First-principles data

## Sc3NbO [Pm-3m, No. 221]
DFT (r2SCAN) results
bulk modulus: 106 GPa

## Cu7GaAl6O14 [C2/m, No. 12]
DFT (r2SCAN) results
bulk modulus: 186 GPa

## NaGdZn6V16O48 [P1, No. 1]
DFT (r2SCAN) results
bulk modulus: 67 GPa

## Ca3Mn2Si4O14 [C2/c, No. 15]
r²SCAN+U results
bulk modulus: 98 GPa

## Ac4TeSeS4 [P-3m1, No. 164]
r²SCAN+rVV10 results
bulk modulus: 56 GPa

## K16CoMo7O32 [Pm]
r²SCAN+U results
bulk modulus: 33 GPa

## SrCaY8Th2C15 [P2/m, No. 10]
DFT (PBEsol) results
bulk modulus: 92 GPa

## Zn3Ga6AlGe3N13 [P63, No. 173]
DFT (r2SCAN) results
bulk modulus: 188 GPa

## Ni3Ga2Ge [P63/mmc, No. 194]
DFT (r2SCAN) results
bulk modulus: 151 GPa

## Sc4GeS2 [Cmcm, No. 63]
r²SCAN+rVV10 results
bulk modulus: 97 GPa

## NaMgAl13Te20 [P1]
r²SCAN+rVV10 results
bulk modulus: 22 GPa

## HfCu2As2 [P-3m1, No. 164]
DFT (r2SCAN) results
bulk modulus: 121 GPa